PdCsCl3 [C2/m, No. 12] / PBEsol / polycrystalline transverse sound velocity 0.926 km/s / θD from elastic constants 97.44 K
Al6N5P [P31m], +2.4% biaxial strain in the (0001) plane / PET-OMAD-S (machine-learned potential) / directionally averaged lattice thermal conductivity κL at 300 K 47.73 W/(m·K) / lattice contribution to the thermal conductivity normal to the c axis at 300 K 44.47 W/(m·K) / lattice thermal conductivity in the c direction at 300 K 54.24 W/(m·K) / average lattice thermal conductivity of the isotopically pure crystal at 300 K 47.75 W/(m·K)
Cd3MgSeTeS2 [Amm2, No. 38] / MACE-MPA-0 (machine-learned potential) / isotropic shear modulus μ (Hill approximation) 14.64 GPa / Hill-averaged Young's modulus 39.49 GPa / highest zone-center phonon frequency of the computed cell 299.6 1/cm / mixing energy relative to MgCd3SeTe3 and MgCd3SeS3 in the Amm2 structure 22.61 meV per atom / νH 0.349 / vL (polycrystal) 3.738 km/s
ordered Sn0.5Ge0.5 [P3m1, No. 156], (11-20) plane strained biaxially by +1.5% / GFN1-xTB (tight binding) / atomic volume 28.7 Å³/atom
magnesium carbodiimide [R-3m, No. 166], (11-20) plane strained biaxially by -0.5% / LDA / calculated energy gap 3.71 eV
In3Hg3As2PSe3 [Cm, No. 8], (010) plane strained biaxially by +4.5% / HSE06 / atomic volume 30.1 Å³/atom
iron monoaluminide [Imma, No. 74], at a pressure of 6 GPa / HSE06 (remark: doubtful: the cells may differ in a second way, such as a distortion that only some of them made, so their differences needn't come from the stated change) / magnetic moment 1.15 μ_B/atom
Fr2TlIn3Cl6 [Amm2] / r2SCAN (remark: doubtful: the cells may differ in a second way, such as a distortion that only some of them made, so their differences needn't come from the stated change) / ρ_calc 4.450 g/cm³ / average nearest-neighbor distance ⟨dNN⟩ 3.006 Å / a-axis length 6.474 Å / unit cell dimension b 6.690 Å / lattice constant c 20.81 Å / average distance between Tl and its 6 nearest neighbours 3.248 Å
VSnO2 [R-3m] / r2SCAN / magnetic moment 0.50 μ_B/atom
Sb2SSeTe [P21/m] / MACE-MPA-0+D3(BJ) (machine-learned potential) / isotropic shear modulus μ (Hill approximation) 11.19 GPa / Hill-averaged Young's modulus 29.34 GPa / νH 0.311
PtRh2MgB [P4/mmm, No. 123] / PBEsol (remark: without LO-TO splitting) / maximum zone-center phonon frequency (no LO-TO splitting) 640 1/cm
TiNiCuIn [F-43m] / HSE06 / elastic stiffness c44 82.48 GPa / νH 0.334 / vL (polycrystal) 5.150 km/s / polycrystalline transverse sound velocity 2.571 km/s / θD from elastic constants 352.7 K
dolomite-type MgSrC2O6 / MACE-MPA-0 (machine-learned potential) / formation energy -2.34 eV atom⁻¹
Cs2RbRhCl6 [Fm-3m], +3% shear strain between [110] and [001] / PBEsol / softest optical mode frequency at q = 0 (negative if unstable) -26.10 1/cm / mean high-frequency relative permittivity 3.172 / static refractive index n(0) averaged over directions 1.781
KC2O2 [C2/m, No. 12] / PBEsol / static dielectric constant 5.2
Ag4Al3 [Immm], -1% biaxial strain in the (001) plane / r2SCAN / atomic volume 16.2 Å³/atom